Crystal & Space group & System & experiment & Theory & Result \\
\hline
TiCr2Ag9 & P4/mmm & on the lattice of TiCr2Pt9 & - & GGA-PBEsol & density of states within about 0.4 eV of the Fermi energy 0.592 states/eV per atom; spin polarization around the Fermi energy 7.28 %; G$_{VRH}$ 52.09 GPa; isotropic Young's modulus in the Voigt–Reuss–Hill (VRH) scheme 144.9 GPa; C$_{11}$ 253.8 GPa; C$_{12}$ 201.4 GPa \\
C12H12Br2Cl2AuN2 & No. 2 & +2.4% [100] uniaxial strain & - & BEEF-vdW & density of states within about 0.4 eV of the Fermi energy 0.091 states/eV per atom \\
Ni$_3$Pt$_5$ & P4/mmm & no spin & - & r²SCAN & density of states within about 0.4 eV of the Fermi energy 1.607 states/eV per atom \\
MoVF$_6$ & I4/mmm & - & - & r²SCAN & density of states within about 0.4 eV of the Fermi energy 1.004 states/eV per atom; spin polarization around the Fermi energy -5.46 %; largest atomic spin magnetic moment 0.396 μB \\
Ag3SbO4 & P-43n & - & - & r2SCAN+rVV10 & density of states within about 0.4 eV of the Fermi energy 0.389 states/eV per atom \\
ZnLi$_3$Rh$_8$Ge$_4$ & I4/mmm & - & - & LDA & density of states within about 0.4 eV of the Fermi energy 0.274 states/eV per atom \\
ordered NbSe$_{0.5}$S$_{0.5}$ & Cm & +1% biaxial strain in the (001) plane & - & GGA-PBEsol & density of states within about 0.4 eV of the Fermi energy 0.643 states/eV per atom; strain energy per atom 3.042 meV/atom; average in-plane normal stress (+ tensile, − compressive) 3.263 GPa \\
MnB2 & P6/mmm & - & ordered moment 2.6 μB (for Mn, 77 K) & MS0 & density of states within about 0.4 eV of the Fermi energy 0.155 states/eV per atom; largest atomic spin magnetic moment 2.951 μB \\
Ga$_2$Co$_3$Mn & P$\bar{3}$m1 & +2.4% uniaxial strain along [1-100] & - & r²SCAN & density of states within about 0.4 eV of the Fermi energy 0.617 states/eV per atom; spin polarization around the Fermi energy 16.89 %; largest atomic spin magnetic moment 3.286 μB; strain energy per atom 4.381 meV/atom; applied uniaxial stress (σ > 0 for tension) 5.199 GPa \\
WVO$_4$ & Pmn2$_1$ & - & - & LDA & density of states within about 0.4 eV of the Fermi energy 0.516 states/eV per atom; spin polarization around the Fermi energy 21.17 %; largest atomic spin magnetic moment 1.292 μB \\
Nb$_2$V$_9$ & C2/m & - & - & SCAN & density of states within about 0.4 eV of the Fermi energy 1.554 states/eV per atom \\
Co$_2$USi$_2$ & Fmmm & +3% biaxial strain in the (001) plane & - & HSE06 & density of states within about 0.4 eV of the Fermi energy 0.359 states/eV per atom; spin polarization around the Fermi energy 1.52 %; largest atomic spin magnetic moment 2.239 μB \\